Simulation summary

amorphous HfO<sub>2</sub> film surface with an areal OH density of 6.7/nm², reaction AcOH → OAc* + H* (by O-H scission; AcOH = acetic acid), in-plane cell area 1.19 nm², pressure of the gas 10 Pa / transition-state theory on HSE06-D3(BJ)//r²SCAN+rVV10 (remark: r2SCAN+rVV10 missed its lab check on sticking probabilities; no saddle was found; one patch of a glass that a learned potential made; other bonds change too; the product can fall back, so it assumes a further step that takes 1 s) / log10 of the net rate per site in s⁻¹, ignoring competing reactions (150 °C): 3.1 / log10 of the net rate per site in s⁻¹, ignoring competing reactions (250 °C): 0.0 / log10 of the net rate per site in s⁻¹, ignoring competing reactions (350 °C): -2.2 / log10 of the net rate per site in s⁻¹, ignoring competing reactions (450 °C): -3.7
isolated system of one neutral gold atom and one neutral bismuth atom, lowest state found, classical two-body scattering using the repulsive portion of V(R), COM collision energy / scalar-relativistic r²SCAN (remark: not checked against measurements) / momentum-transfer cross section (at 100 eV): 6.23 Å² / momentum-transfer cross section (at 300 eV): 4.19 Å² / momentum-transfer cross section (at 1000 eV): 2.47 Å² / momentum-transfer cross section (at 3000 eV): 1.43 Å²
gas-phase dissociative electron attachment e⁻ + SiEt3Cl → SiEt2Cl⁻ + C2H5 / PBE0-D3(BJ)//ωB97X-D3(BJ) (remark: not checked against measurements) / thermochemical threshold energy at 0 K: 2.16 eV
Ga<sub>3</sub>Pd<sub>7</sub> [C2/m, no. 12], r2SCAN-optimized geometry with lattice parameters b < c < a / PBEsol + Boltzmann transport with a constant mean free path (remark: the same calculation in r2SCAN missed its lab check; so anisotropic that a polycrystal's value can lie far from the mean) / apparent carrier density from the size of the mean Hall coefficient at 295 K: 10.0 ×10²² cm⁻³ / Hall mobility at 295 K per nm of mean free path: 0.316 cm²/(V s)
gas-phase electron-impact dissociative ionization SnFBr<sub>2</sub> + e⁻ → Br⁺ + SnFBr + 2e⁻ / CCSD(T)//ωB97X-D3(BJ) (remark: not checked against measurements) / thermochemical threshold energy at 0 K: 12.88 eV
hydroxylated α-Al2O3(0001), with 15.3 bridging OH per nm², reaction O-H* + (O)2HfCl2* → (O)3HfCl* + HCl (later ligand exchange; following O-H* + HfCl4 → O-HfCl3* + HCl and then O-H* + O-HfCl3* → (O)2HfCl2* + HCl; the grafted Hf is bonded to two O and two OH of the surface), 1.37 nm² cell / HSE06-D3(BJ)//r²SCAN+rVV10 (remark: not checked against measurements) / reaction energy (to the separated products): 1.31 eV / reaction energy (to the separated products, at the best site found): 1.23 eV / reaction energy (to the adsorbed products, before desorption): 0.97 eV / desorption energy of the gaseous product: 0.33 eV
Y<sub>2</sub>O<sub>3</sub> glass, reaction Y-O + HF → Y-F + H-O of one molecule with one Y-O bond, for one 2.25 Å Y–O linkage taken as typical, its attacked Y having 6 bonds to O and its outgoing O bridging 4 Y at 97°, 100° and 149° to the linkage / r²SCAN+rVV10 (remark: this method missed its lab check on reaction energies; a learned potential made the glass; other bonds change too; the search is unsure in glasses with a metal; the molecule falls apart with no barrier; the attacked bond doesn't fully break) / free energy of reaction (each gas at 1 bar, 25 °C): -0.31 eV / free energy of reaction (each gas at 1 bar, 400 °C): 0.27 eV / free energy of reaction (each gas at 1 bar, 900 °C): 1.04 eV
α-cristobalite SiO<sub>2</sub>(101) terminated by 4.9 non-geminal single silanol groups per nm², reaction O-WF5* + H2O2 → O-WF4(OOH)* + HF (co-reactant's ligand exchange; following O-H* + WF6 → O-WF5* + HF; the grafted W is bonded to one O of the surface), surface supercell of 1.63 nm² / transition-state theory on rev-vdW-DF2//r²SCAN+rVV10 (remark: r2SCAN+rVV10 missed its lab check on barriers; a lower path may exist; the products lie above the transition state) / log10 of the rate constant of crossing the barrier in s⁻¹ (from the adsorbed state, 300 °C): 3.5 / log10 of the rate constant of crossing the barrier in s⁻¹ (from the adsorbed state, 400 °C): 4.5
amorphous ternary oxide containing gallium and zinc in a mole ratio of 5 to 1, Ga atom (bonded to 5 O at 1.86 to 2.00 Å), quenched, defect-free, sample ID 2 / r²SCAN with semicore states (remark: such values missed their lab check; a learned potential made the glass) / quadrupole coupling C_Q of ⁷¹Ga: 6.6 MHz
isolated system of one neutral potassium atom and one neutral barium atom, most stable electronic state found, E = 0 for the dissociated atoms / scalar-relativistic r²SCAN (remark: not checked against measurements) / interaction energy (0.25 Å apart): 10777.5 eV / interaction energy (0.3 Å apart): 6979.0 eV / interaction energy (0.35 Å apart): 4710.6 eV / interaction energy (0.4 Å apart): 3318.0 eV / interaction energy (0.45 Å apart): 2422.2 eV / interaction energy (0.5 Å apart): 1808.1 eV
an O vacancy in amorphous InGaZnO4 (cooled at 3 K/ps), 168-atom sample no. 2, Fermi level at the conduction band minimum, against ½O2 / DFT-r2SCAN (remark: a learned potential made the glass; not checked against measurements; corrected for the glass's own relaxation) / lowest formation energy plus long-range migration barrier (charge +2): 3.57 eV
Si<sub>2</sub>CN<sub>4</sub> [Aea2, no. 41], As at an interstitial site (As<sub>i</sub>), chemical potentials referenced to the elemental phases / rev-vdW-DF2 with HSE06 band edges (remark: a lower state may be missing; not checked against measurements) / formation energy with Fermi level in mid gap: 3.30 eV / most stable charge with Fermi level in mid gap: -1 e
Ru2 supported on (2×1)-reconstructed Si<sub>0.5</sub>Ge<sub>0.5</sub>(100) with a single H bonded to each atom of every surface dimer, putative global minimum, including any reaction with the surface / HSE06+D3(BJ)//r²SCAN+rVV10 (remark: the same calculation in r2SCAN+rVV10 missed its lab check; an atom lies within the surface; it reacts with the surface, and a lower structure may well be missing) / binding energy per atom against isolated adatoms (positive if bound): 0.29 eV / binding energy per atom against free atoms (positive if bound): 4.07 eV
an adlayer of NH on Co/Si-terminated CoSi(100), 1.17 nm² cell / optB88-vdW//rev-vdW-DF2 (remark: not checked against measurements) / mean formation energy per adsorbate (0.9 per nm², against NH3(g) and H2(g)): -0.19 eV / mean formation energy per adsorbate (3.4 per nm², against NH3(g) and H2(g)): -0.08 eV / mean formation energy per adsorbate (5.1 per nm², against NH3(g) and H2(g)): -0.04 eV / mean formation energy per adsorbate (6.8 per nm², against NH3(g) and H2(g)): 0.01 eV / mean formation energy per adsorbate (10.2 per nm², against NH3(g) and H2(g)): 0.15 eV
gas-phase reaction TaCl5 → TaCl4 + Cl / rev-vdW-DF2//PBE0-D3(BJ) / reaction enthalpy at 298 K: 374.4 kJ/mol
N2 adsorbed on Ru(0001) / rev-vdW-DF2 (remark: this method missed its lab check) / adsorption energy (negative if bound): -0.74 eV / formation energy (against NH3(g) and H2(g)): 0.95 eV
gaseous PH2(SiMe3)⁺, doublet, cation of: (trimethylsilyl)phosphine / ωB97X-D3(BJ) / P-H distance (center to ligand): 1.408 Å / P-Si distance: 2.358 Å / H-P-H angle: 104 degrees / H-P-Si angle: 120 degrees
orthorhombic IrF<sub>6</sub> / rev-vdW-DF2 (remark: not checked against measurements; open d shells are described poorly without a U) / formation energy: -1.5 eV per atom [measured: formation enthalpy = -580 kJ/mol, or -0.859 eV/atom (orthorhombic)]
W(110) (clean surface), surface W atom (bonded to H and 10 W, and to C of the adsorbate; level with the adsorbate-free surface's top heavy atom; one of 2 alike) beside reacted EtI (split into C2H5 (on W) and I (on W)), coverage = 0.88/nm2 / r²SCAN on r²SCAN+rVV10 geometries (remark: other products may be lower) / Bader charge of W (ground state): 0.22 e / Bader charge of W (with the core hole, counting its charge): -0.36 e / range of the initial-state W 4f7/2 shifts over the like atoms (highest less lowest): 0.07 eV
rutile-type TiO<sub>2</sub> with 2 substitutional Y on the Ti sublattice and 1 vacancy on the O sublattice per 8-formula-unit cell, epitaxial (001) film at 0% biaxial strain, lowest in energy of the configurations tested, Imm2, referred to ideal rutile axes, a ≤ b, mechanically clamped monodomain at 0 K / r²SCAN+rVV10 with PBEsol's Born charges and ε∞ (remark: this method missed its lab check; undoped rutile TiO2 comes out much too soft) / lowest principal static permittivity: 13.6 / middle principal static permittivity: 44.5 / highest principal static permittivity: 45.1
Al<sub>2</sub>SrGe<sub>2</sub> [P-3m1, no. 164], relaxed using the r2SCAN functional / DFT-r2SCAN (remark: its Fermi surface is small, so slight doping could change this greatly; it has a gap, or nearly one, in some functional, so may be no metal) / product ρλ of resistivity and mean free path (constant mean free path, along a): 211 ×10⁻¹⁶ Ω m² / product ρλ of resistivity and mean free path (constant mean free path, along c): 604 ×10⁻¹⁶ Ω m² / product ρλ of resistivity and mean free path (constant mean free path, from the conductivity's mean over directions): 269 ×10⁻¹⁶ Ω m²
the gas-phase reaction TaF5(NH3) → TaF5 + NH3 / r²SCAN-D4//PBE0-D3(BJ) (remark: not checked against measurements) / bond dissociation enthalpy at 298 K: 124.8 kJ/mol
the gas-phase reaction Ga(iPr)3 + HF → Ga(iPr)2F + C3H8 / CCSD(T)//PBE0-D3(BJ) (remark: not checked against measurements; the barrier from the reactants' complex may be much higher) / activation enthalpy at 298 K (one step, from separated reactants): 17.3 kJ/mol
hydrogenated a-Si containing 10 atomic percent hydrogen (represented by H<sub>12</sub>Si<sub>108</sub>), one HCl molecule, static, min.-energy site, 1 cell, d(center–nearest atom) = 2.78 Å in pristine glass, min. contact d(H···Si) = 2.07 Å / r²SCAN+rVV10 (remark: a learned potential made the glass; for the intact gas, which may also react with the glass) / Bader charge of the molecule: -0.28 e / bond length in the molecule: 1.387 Å / largest displacement of an atom of the glass: 0.14 Å / strain energy of the glass: 0.15 eV